Simulation summary

| crystal | symmetry | system | theory | electron affinity [eV] |
|---|---|---|---|---|
| trigonal Ga3AsSb2(11-20) surface | P3m1 | 4.3 Å film | DFT-PBE | 3.9 |
| hexagonal BP | P63/mmc | two-dimensional crystal, 5 layers | rev-vdW-DF2 | 5.3 |